DFT results

amidinate ligand transfer to the Al/Ni-terminated NiAl(110) surface (AlH(Me-amd)* → AlH* + Me-amd*), Me-amd: N,N'-dimethylacetamidinate by optB88-vdW//rev-vdW-DF2 (remark: this method puts whole depositions too far uphill) => ΔE of reaction with adsorbates at infinite separation 0.59 eV
Si(111), with one H on each top Si atom, etch step (*Si)GeI3 + H(g) → *Si• + GeHI3(g) (H• breaking the last Ge-Si back bond, from the Ge side), 1.15 nm² cell by transition-state theory on HSE06-D3(BJ)//r2SCAN+rVV10 with a CCSD(T) cluster correction (remark: this method missed its lab check on barriers; semilocal DFT tends to lower or remove radicals' barriers) => log10 of the rate of passing over the activation barrier in s⁻¹ per available site, gas reactant at 1 Torr, 25 °C -0.8, log10 of the rate of passing over the activation barrier in s⁻¹ per available site, gas reactant at 1 Torr, 250 °C 1.8, log10 of the rate of passing over the activation barrier in s⁻¹ per available site, gas reactant at 1 Torr, 600 °C 3.3
YAl3N4 (Cm, No. 8), nickel dopant on an yttrium site (NiY), atomically ordered alloy by r²SCAN => number of unpaired electrons per defect of charge +4 1, number of unpaired electrons per defect of charge +3 0.0, number of unpaired electrons per defect of charge +2 1, number of unpaired electrons per defect of charge +1 2, number of unpaired electrons per defect of charge 0 3, number of unpaired electrons per defect of charge -1 2
a-SiO2 (F coverage: 4.1 nm⁻²), reaction MoCl5 → MoCl4* + Cl* (opening one of the surface's Si-O bonds), 1.45 nm² periodic slab model by r2SCAN+rVV10 (remark: this method missed its lab check on barriers; one patch of a glass that a learned potential made; the slab has a lower form) => activation energy E_a referenced to the adsorbed state 1.26 eV, energy of the transition state with respect to the separated reactants 0.58 eV
bare (110) face of RuAl, surface Ru atom (bonded to 6 Al and 4 Ru, and to C of the adsorbate; 0.1 Å above the adsorbate-free surface's top heavy atom; one of 2 alike) beside reacted HfCp(NMe2)3 (split into C11H22HfN3 (on Al and Ru) and H (on Ru)), adsorbed at a surface density of 1.00 × 10¹⁴ per cm² by RPBE ΔSCF on r2SCAN+rVV10 geometries (remark: its lab check passed, but had no case like this; its calibration, in a metal, may not carry over; other products may be lower) => BE(Ru 3d5/2) relative to the Fermi edge with single-line experimental calibration 278.63 eV
loss of H⁺ from the neutral complex [WO(O2)2(H2O)2] to give [WO(O2)2(OH)(H2O)]⁻ in water, ligand, in any protonation state: peroxide by LC-ωPBE-D3(BJ)/SMD//B3LYP-D4 with no outer waters and a literature proton hydration energy (remark: the same calculation in ωB97M-V/SMD missed its lab check; the method's mean absolute error on like measurements is 4.1 log units) => −log K_a at 25 °C -2.7
the reaction Ti(N(CH3)2)2Cl* → Ti(N(CH3)2)2* + Cl* on Si-terminated C49-TiSi2(021) (axes a < c < b) by RPBE//rev-vdW-DF2 (remark: this method puts whole depositions too far uphill) => ΔE of reaction with adsorbates at infinite separation -0.08 eV
OH⁻-mediated Si–N bond breaking in the Si(NH2)3-NH2 cluster model of silicon nitride in water, 3 additional explicit water molecules, 1 M etchant, associative mechanism by ωB97M-V/C-PCM//B3LYP-D4 (remark: this method missed its lab check; in ωB97M-V/SMD it lies below a neighboring minimum, so is no barrier from that side) => G(TS3, Si-N breaking + H transfer) − G(separated reactants) at 25 °C 42.0 kJ/mol
rutile TiO2, (101) film clamped to the lattice of WO2, space group P1, the ideal rutile cell's axes, single domain at 0 K and fixed strain by PBEsol (remark: the same calculation in r2SCAN+rVV10 missed its lab check; undoped rutile TiO2 comes out much too soft) => lowest principal value of the static dielectric constant κ 62.5, middle principal value of the diagonalised static permittivity tensor 77.3, static dielectric constant ε_s (largest principal component) 155
monoclinic HfO2 (P21/c), Ti on Hf's site next to interstitial N, charge +3, C1 symmetry, local vibrational mode: the 2nd highest of 2 by r²SCAN (remark: its lab check passed, but had no case like this; the structure may be metastable in r2SCAN; may lie within the host's longitudinal optical band) => harmonic ¹⁴N → ¹⁵N isotope shift for the defect N atom -12.0 1/cm, Δω_harm (¹⁶O → ¹⁸O at an O site 1.40 Å from the defect N) -8.3 1/cm
reaction MoO2Cl2* + Zn* → MoO2Cl* + ZnCl* on the Mo(110) surface by harmonic transition-state theory on optB88-vdW//rev-vdW-DF2 (remark: the same calculation in rev-vdW-DF2 missed its lab check on barriers; only an estimate, as no saddle converged) => log10 of the site-normalized forward rate constant in s⁻¹ at unit coverages, 200 °C 6.1, log10 of the site-normalized forward rate constant in s⁻¹ at unit coverages, 300 °C 7.3, log10 of the site-normalized forward rate constant in s⁻¹ at unit coverages, 400 °C 8.1, common logarithm of the rate constant of the back reaction in s⁻¹ per site, at 300 °C and unit coverages 8.4
reaction CH3C(C)C(C)CH2* + O* → CH3C(C)C(C)CH* + OH* on the Ru(10-11) surface by harmonic transition-state theory on rev-vdW-DF2 (remark: this method missed its lab check on barriers) => log10 of the site-normalized forward rate constant in s⁻¹ at unit coverages, 200 °C -4.6, log10 of the site-normalized forward rate constant in s⁻¹ at unit coverages, 300 °C -1.5, log10 of the site-normalized forward rate constant in s⁻¹ at unit coverages, 400 °C 0.7, common logarithm of the rate constant of the back reaction in s⁻¹ per site, at 300 °C and unit coverages 3.1